{"formula": "α-cristobalite SiO2(101) with 4.9 single silanols per nm²", "case": "reaction O-AlCl2* + H2O2 → O-AlCl(OOH)* + HCl (co-reactant's ligand exchange; following O-H* + AlCl3 → O-AlCl2* + HCl; the grafted Al is bonded to one O and one OH of the surface), 1.63 nm² cell", "xc": "transition-state theory on r2SCAN+rVV10", "remark": "this method missed its lab check on barriers; a higher saddle may lie on the way", "decadic logarithm of the unimolecular rate constant (s⁻¹) for reaction of the adsorbed complex at 400 °C": 3.3}